Computed values

At the PBEsol+U+V level, TlNiPO4 (Pna21) (element: Ni) shows a mean Hubbard parameter U from linear-response calculations of 8.03 eV, a mean linear-response V (metal–ligand) of 0.96 eV and a PBEsol+U+V d-orbital weight at the VBM of 3 %.

At the DFT-PBE level, Li2Ga2Se3S (P21) shows a theoretical density of 3.78 g/cm3, a signed distance to the hull of all other phases (positive above) of 7 meV/atom and a cohesive energy per atom of 3.37 eV per atom.

At the QSGW level, NaCaSb (F-43m) shows a computed VBM–CBM gap of 3.11 eV.

According to hybrid DFT (HSE06), stannite Ag2ZnSnTe4 has a computed smallest valence-to-conduction band separation at the same k-point of 0.42 eV.

According to DFT (r2SCAN), Pt5SnSi (P4/mmm) has an enthalpy of formation of -0.45 eV per atom.

At the r2SCAN+U level, K2ScCrF6 (Fm-3m) shows a theoretical density of 3.02 g/cm3, a signed distance to the hull of all other phases (positive above) of 213 meV/atom and an electronic DOS g(E_F) of 0.06 per eV per atom.

At the r2SCAN+U level, Fe2ScNbO6 (P1) shows a min(donor d weight at VB edge, acceptor d weight at CB edge) of 55 %.

According to DFT (r2SCAN), Mg3Ru8Sn5 (Pm-3m) has an enthalpy of formation of -0.14 eV per atom.

At the DD-r2SCANH with spin-orbit coupling level, Ba3Hf2SnO9 (P-3m1) shows an offset of the lowest direct gap above the band gap computed with DD-r²SCANH of 0.23 eV.

At the DFT (r2SCAN) level, LiScPdSi2 (I-4m2) (spin-unpolarized) shows a volume of 15.4 Å^3/atom.

At the r2SCAN+rVV10 level, Tl2MgCl4 (I-42m) shows a theoretical density of 4.80 g/cm3 and a cohesive energy per atom of 3.27 eV per atom.

At the hybrid DFT (HSE06) level, CaZn2P2 (P-3m1) shows a computed VBM–CBM gap of 1.55 eV.